3C-carborundum (F$\bar{4}$3m), nickel incorporated on the silicon sublattice, 3C polytype, charge +1, spin 1/2, about C3v symmetry, nucleus: Si with 4 C at 1.88 to 1.89 Å, 3.07 Å from the atom with the most spin, mean of 3 alike / DD-PBE0 on HSE06 geometries / net spin on the atom (in its Voronoi cell) 0.008 electrons
HfO2 (Pca21), W on Hf's site, charge -1, spin 3/2, about C1 symmetry, nucleus: Hf with 7 O at 2.04 to 2.23 Å, 3.41 Å from the atom with the most spin / r2SCAN on HSE06 geometries (remark: the electron may be partly the host's own) / net spin on the atom (in its Voronoi cell) 0.008 electrons
diamond cubic elemental silicon, bismuth–vacancy defect pair ($\mathrm{Bi_{Si}}$–$\mathrm{V_{Si}}$), charge +1, spin 1, about Cs symmetry, nucleus: Si with 3 Si at 2.34 to 2.36 Å and 1 Bi at 2.74 Å, 4.5 Å from the atom with the most spin, mean of 2 alike / DD-PBE0 on HSE06 geometries (remark: the ground state is unsure) / net spin on the atom (in its Voronoi cell) 0.110 electrons
hafnium zirconate (HfZrO$_4$) (Pc), aluminum–scandium defect pair ($\mathrm{Al_{Hf}}$–$\mathrm{Sc_{Hf}}$), polar orthorhombic phase, Hf and Zr in alternate (001) planes, charge -1, spin 1/2, about C1 symmetry, nucleus: Hf with 7 O at 2.03 to 2.31 Å, 4.81 Å from the atom with the most spin / r2SCAN on HSE06 geometries (remark: this charge is never the stable one) / net spin on the atom (in its Voronoi cell) 0.001 electrons